Relaxed structures from a DFT study of MoCl5 adsorbed on bare Ta(110)

They can include metastable forms and reference structures, such as a clean host or a free molecule. Learned potentials proposed many of the starting structures, and made any amorphous part.

A slab (Cl5MoTa64), relaxed in r2SCAN+rVV10 with the first 32 atoms held:
70
Lattice="11.4097 0 0 -3.8032 10.7572 0 0 0 28" pbc="T T F"
Ta 0.951 1.345 5
Ta 3.803 1.345 5
Ta 6.656 1.345 5
Ta 9.508 1.345 5
Ta 0 4.034 5
Ta 2.852 4.034 5
Ta 5.705 4.034 5
Ta 8.557 4.034 5
Ta -0.951 6.723 5
Ta 1.902 6.723 5
Ta 4.754 6.723 5
Ta 7.606 6.723 5
Ta -1.902 9.412 5
Ta 0.951 9.412 5
Ta 3.803 9.412 5
Ta 6.656 9.412 5
Ta 0 0 7.329
Ta 2.852 0 7.329
Ta 5.705 0 7.329
Ta 8.557 0 7.329
Ta -0.951 2.689 7.329
Ta 1.902 2.689 7.329
Ta 4.754 2.689 7.329
Ta 7.606 2.689 7.329
Ta -1.902 5.379 7.329
Ta 0.951 5.379 7.329
Ta 3.803 5.379 7.329
Ta 6.656 5.379 7.329
Ta -2.852 8.068 7.329
Ta 0 8.068 7.329
Ta 2.852 8.068 7.329
Ta 5.705 8.068 7.329
Ta 3.824 1.338 9.637
Ta 6.662 1.343 9.63
Ta 9.476 1.299 9.586
Ta 0.001 4.034 9.555
Ta 5.709 4.038 9.646
Ta 4.745 6.729 9.638
Ta 7.594 6.741 9.638
Ta -1.899 9.418 9.646
Ta 0.96 9.406 9.639
Ta 3.812 9.425 9.582
Ta 6.652 9.418 9.63
Ta 0.955 1.342 9.688
Ta 2.854 4.037 9.711
Ta 8.554 4.037 9.688
Ta -0.947 6.725 9.711
Ta 1.918 6.745 9.65
Ta 10.393 2.596 11.722
Ta 4.858 2.609 11.871
Ta 0.928 5.346 11.874
Ta 6.559 5.481 11.876
Ta 5.664 8.11 11.885
Ta 8.448 8.139 11.872
Ta 2.92 8.163 11.913
Ta -0.822 10.699 11.877
Ta 1.955 10.731 11.886
Ta 4.739 10.737 11.895
Ta 7.574 2.663 11.969
Ta 3.858 5.413 11.999
Ta 0.015 8.13 11.999
Ta 7.592 10.718 11.969
Ta 1.874 2.702 12.078
Ta -1.879 5.356 12.079
Mo -0.115 3.871 13.585
Cl 1.942 6.755 13.735
Cl 1.574 0.703 13.839
Cl 3.642 3.619 13.833
Cl 7.742 4.408 13.84
Cl -1.602 7.329 13.834

A slab (Cl5MoTa64), relaxed in rev-vdW-DF2 with the first 32 atoms held:
70
Lattice="11.4314 0 0 -3.8105 10.7776 0 0 0 28.0532" pbc="T T F"
Ta 0.953 1.348 5.01
Ta 3.81 1.348 5.01
Ta 6.669 1.348 5.01
Ta 9.526 1.348 5.01
Ta 0 4.042 5.01
Ta 2.857 4.042 5.01
Ta 5.716 4.042 5.01
Ta 8.573 4.042 5.01
Ta -0.953 6.736 5.01
Ta 1.906 6.736 5.01
Ta 4.763 6.736 5.01
Ta 7.621 6.736 5.01
Ta -1.906 9.43 5.01
Ta 0.953 9.43 5.01
Ta 3.81 9.43 5.01
Ta 6.669 9.43 5.01
Ta 0 0 7.343
Ta 2.857 0 7.343
Ta 5.716 0 7.343
Ta 8.573 0 7.343
Ta -0.953 2.694 7.343
Ta 1.906 2.694 7.343
Ta 4.763 2.694 7.343
Ta 7.621 2.694 7.343
Ta -1.906 5.389 7.343
Ta 0.953 5.389 7.343
Ta 3.81 5.389 7.343
Ta 6.669 5.389 7.343
Ta -2.857 8.083 7.343
Ta 0 8.083 7.343
Ta 2.857 8.083 7.343
Ta 5.716 8.083 7.343
Ta 0.953 1.347 9.618
Ta 3.809 1.334 9.646
Ta 9.527 1.361 9.646
Ta -0.013 4.036 9.646
Ta 2.852 4.033 9.645
Ta -1.893 9.437 9.646
Ta 6.674 9.439 9.645
Ta 6.668 1.347 9.671
Ta 5.716 4.029 9.686
Ta 8.563 4.049 9.672
Ta -0.953 6.736 9.671
Ta 1.893 6.732 9.686
Ta 4.763 6.736 9.678
Ta 7.633 6.74 9.686
Ta 0.963 9.423 9.673
Ta 3.81 9.443 9.687
Ta 0.027 0.038 11.867
Ta 2.854 0.003 11.911
Ta 5.667 0.038 11.912
Ta 8.586 0.08 11.939
Ta 4.751 2.615 11.939
Ta -0.949 2.692 11.911
Ta 1.878 2.656 11.867
Ta 7.67 2.657 11.912
Ta 3.741 5.29 11.924
Ta -1.854 5.355 11.912
Ta 0.881 5.351 11.939
Ta -2.787 8.122 11.939
Ta -0.052 8.117 11.912
Ta 5.786 8.182 11.924
Ta 6.667 5.39 12.019
Ta 2.859 8.082 12.019
Cl 5.299 4.235 13.916
Cl 2.226 6.407 13.916
Mo 4.763 6.736 13.877
Cl 7.301 7.065 13.917
Cl 4.226 9.238 13.916
Cl 4.763 6.737 16.258

A slab (Cl5MoTa64), relaxed in vdW-DF2 with the first 32 atoms held:
70
Lattice="11.7143 0 0 -3.9048 11.0444 0 0 0 28.7476" pbc="T T F"
Ta 0.976 1.381 5.134
Ta 3.905 1.381 5.134
Ta 6.834 1.381 5.134
Ta 9.762 1.381 5.134
Ta 0 4.142 5.134
Ta 2.928 4.142 5.134
Ta 5.857 4.142 5.134
Ta 8.786 4.142 5.134
Ta -0.976 6.902 5.134
Ta 1.953 6.902 5.134
Ta 4.881 6.902 5.134
Ta 7.809 6.902 5.134
Ta -1.953 9.663 5.134
Ta 0.976 9.663 5.134
Ta 3.905 9.663 5.134
Ta 6.834 9.663 5.134
Ta 0 0 7.525
Ta 2.928 0 7.525
Ta 5.857 0 7.525
Ta 8.786 0 7.525
Ta -0.976 2.761 7.525
Ta 1.953 2.761 7.525
Ta 4.881 2.761 7.525
Ta 7.809 2.761 7.525
Ta -1.953 5.523 7.525
Ta 0.976 5.523 7.525
Ta 3.905 5.523 7.525
Ta 6.834 5.523 7.525
Ta -2.928 8.283 7.525
Ta 0 8.283 7.525
Ta 2.928 8.283 7.525
Ta 5.857 8.283 7.525
Ta 0.976 1.381 9.851
Ta 3.901 1.366 9.884
Ta 6.834 1.38 9.909
Ta 9.765 1.394 9.886
Ta -0.012 4.135 9.886
Ta 2.924 4.133 9.88
Ta 5.854 4.127 9.93
Ta 8.774 4.15 9.909
Ta -0.976 6.902 9.909
Ta 1.942 6.896 9.934
Ta 4.883 6.902 9.913
Ta 7.823 6.91 9.93
Ta -1.94 9.672 9.884
Ta 0.988 9.655 9.906
Ta 3.908 9.676 9.934
Ta 6.84 9.671 9.88
Ta 0.029 0.035 12.147
Ta 1.929 2.722 12.147
Ta 2.928 0 12.2
Ta 5.806 0.038 12.189
Ta 8.811 0.09 12.24
Ta 4.853 2.668 12.241
Ta 7.863 2.72 12.194
Ta -0.978 2.763 12.199
Ta 3.846 5.431 12.204
Ta -1.896 5.486 12.194
Ta 0.9 5.469 12.24
Ta -2.85 8.34 12.241
Ta -0.053 8.319 12.189
Ta 5.923 8.369 12.204
Ta 6.82 5.532 12.3
Ta 2.941 8.275 12.305
Mo 4.902 6.888 14.225
Cl 5.495 4.241 14.31
Cl 2.219 6.571 14.31
Cl 7.596 7.211 14.31
Cl 4.306 9.524 14.31
Cl 4.918 6.877 16.654

A slab (Cl5MoTa64), relaxed in rev-vdW-DF2 with the first 32 atoms held:
70
Lattice="11.4314 0 0 -3.8105 10.7776 0 0 0 28.0532" pbc="T T F"
Ta 0.953 1.348 5.01
Ta 3.81 1.348 5.01
Ta 6.669 1.348 5.01
Ta 9.526 1.348 5.01
Ta 0 4.042 5.01
Ta 2.857 4.042 5.01
Ta 5.716 4.042 5.01
Ta 8.573 4.042 5.01
Ta -0.953 6.736 5.01
Ta 1.906 6.736 5.01
Ta 4.763 6.736 5.01
Ta 7.621 6.736 5.01
Ta -1.906 9.43 5.01
Ta 0.953 9.43 5.01
Ta 3.81 9.43 5.01
Ta 6.669 9.43 5.01
Ta 0 0 7.343
Ta 2.857 0 7.343
Ta 5.716 0 7.343
Ta 8.573 0 7.343
Ta -0.953 2.694 7.343
Ta 1.906 2.694 7.343
Ta 4.763 2.694 7.343
Ta 7.621 2.694 7.343
Ta -1.906 5.389 7.343
Ta 0.953 5.389 7.343
Ta 3.81 5.389 7.343
Ta 6.669 5.389 7.343
Ta -2.857 8.083 7.343
Ta 0 8.083 7.343
Ta 2.857 8.083 7.343
Ta 5.716 8.083 7.343
Ta 6.673 1.343 9.644
Ta 9.496 1.304 9.61
Ta -0.001 4.041 9.579
Ta 3.82 9.444 9.598
Ta 6.663 9.434 9.644
Ta 0.956 1.347 9.707
Ta 3.827 1.341 9.662
Ta 2.857 4.046 9.731
Ta 5.719 4.046 9.666
Ta 8.571 4.045 9.707
Ta -0.948 6.737 9.731
Ta 4.753 6.744 9.655
Ta 1.921 6.758 9.671
Ta 7.61 6.75 9.662
Ta -1.902 9.435 9.667
Ta 0.963 9.424 9.655
Ta 10.417 2.608 11.761
Ta 4.866 2.616 11.893
Ta 0.93 5.358 11.904
Ta 6.573 5.484 11.9
Ta 5.675 8.121 11.899
Ta 2.922 8.174 11.929
Ta 8.465 8.153 11.893
Ta -0.831 10.719 11.899
Ta 1.955 10.751 11.9
Ta 4.751 10.761 11.91
Ta 7.59 2.665 11.98
Ta 3.865 5.42 12.014
Ta 0.012 8.146 12.012
Ta 7.604 10.738 11.979
Ta 1.875 2.712 12.101
Ta -1.88 5.366 12.101
Mo -0.106 3.894 13.63
Cl 1.955 6.779 13.776
Cl 1.565 0.705 13.869
Cl 3.643 3.625 13.865
Cl 7.764 4.405 13.87
Cl -1.603 7.339 13.865

A slab (Cl5MoTa64), relaxed in vdW-DF2 with the first 32 atoms held:
70
Lattice="11.7143 0 0 -3.9048 11.0444 0 0 0 28.7476" pbc="T T F"
Ta 0.976 1.381 5.134
Ta 3.905 1.381 5.134
Ta 6.834 1.381 5.134
Ta 9.762 1.381 5.134
Ta 0 4.142 5.134
Ta 2.928 4.142 5.134
Ta 5.857 4.142 5.134
Ta 8.786 4.142 5.134
Ta -0.976 6.902 5.134
Ta 1.953 6.902 5.134
Ta 4.881 6.902 5.134
Ta 7.809 6.902 5.134
Ta -1.953 9.663 5.134
Ta 0.976 9.663 5.134
Ta 3.905 9.663 5.134
Ta 6.834 9.663 5.134
Ta 0 0 7.525
Ta 2.928 0 7.525
Ta 5.857 0 7.525
Ta 8.786 0 7.525
Ta -0.976 2.761 7.525
Ta 1.953 2.761 7.525
Ta 4.881 2.761 7.525
Ta 7.809 2.761 7.525
Ta -1.953 5.523 7.525
Ta 0.976 5.523 7.525
Ta 3.905 5.523 7.525
Ta 6.834 5.523 7.525
Ta -2.928 8.283 7.525
Ta 0 8.283 7.525
Ta 2.928 8.283 7.525
Ta 5.857 8.283 7.525
Ta 9.73 1.335 9.84
Ta 0.001 4.144 9.824
Ta 3.911 9.674 9.84
Ta 3.922 1.373 9.887
Ta 6.84 1.376 9.88
Ta 5.864 4.145 9.915
Ta 1.975 6.931 9.911
Ta 4.874 6.907 9.894
Ta 7.798 6.917 9.888
Ta -1.951 9.667 9.915
Ta 0.991 9.658 9.886
Ta 6.826 9.668 9.879
Ta 0.972 1.38 9.951
Ta 2.929 4.149 9.979
Ta 8.786 4.138 9.95
Ta -0.964 6.903 9.975
Ta 10.673 2.674 12.063
Ta 4.988 2.644 12.169
Ta 0.964 5.507 12.21
Ta 6.751 5.646 12.19
Ta 5.811 8.327 12.18
Ta 8.642 8.334 12.175
Ta 2.979 8.363 12.231
Ta -0.826 11.001 12.178
Ta 2.015 11.007 12.191
Ta 4.872 11.034 12.19
Ta 7.779 2.713 12.27
Ta 3.987 5.545 12.3
Ta 0.009 8.378 12.274
Ta 7.776 10.994 12.264
Ta 1.888 2.802 12.372
Ta -1.896 5.481 12.37
Mo -0.115 4.011 13.984
Cl 1.615 0.633 14.231
Cl 3.796 3.667 14.223
Cl 7.87 4.489 14.243
Cl 2.253 6.827 14.183
Cl -1.629 7.608 14.226
